Task: estimate the r2SCAN result for CdZnTe2 (P-4m2, No. 115).
Answer: minimum optical phonon frequency ω_min at the Γ point (imaginary modes negative) 46.02 cm⁻¹

Task: estimate the MACE-MPA-0 (machine-learned potential) result for lithium scandium oxide (P63/mmc, No. 194).
Answer: minimum optical phonon frequency ω_min at the Γ point (imaginary modes negative) -73.18 cm⁻¹

Q: What does PBEsol give for HfZr (P-6m2, No. 187)?
A: The minimum optical phonon frequency ω_min at the Γ point (imaginary modes negative) is 80.56 cm⁻¹.

Task: estimate the PBE result for t-tellurium.
Answer: minimum optical phonon frequency ω_min at the Γ point (imaginary modes negative) 81.44 cm⁻¹

Q: What does PBEsol give for CsRbBiTlCl6 (F-43m, No. 216)?
A: The minimum optical phonon frequency ω_min at the Γ point (imaginary modes negative) is -53.02 cm⁻¹.

Task: estimate the GFN1-xTB (tight binding) result for ZrSi5N8 (R-3m, No. 166).
Answer: minimum optical phonon frequency ω_min at the Γ point (imaginary modes negative) 154.4 cm⁻¹

Q: What does PET-OMAD-S (machine-learned potential) give for HfTiC2 (P4/mmm, No. 123)?
A: The minimum optical phonon frequency ω_min at the Γ point (imaginary modes negative) is 207.8 cm⁻¹.

Q: What does SevenNet-0 (machine-learned potential) give for NaLiNb2S6 (R32, No. 155)?
A: The minimum optical phonon frequency ω_min at the Γ point (imaginary modes negative) is -161.9 cm⁻¹.